Calculated properties

Task: estimate the MACE-MPA-0 (machine-learned potential) result for Al2InScO6 (space group Cm, #8) (remark: doubtful: the cell and its end members may not have kept one structure).
Answer: excess enthalpy over a mechanical mixture of Cm InAlO3 and Cm ScAlO3 12.42 meV atom⁻¹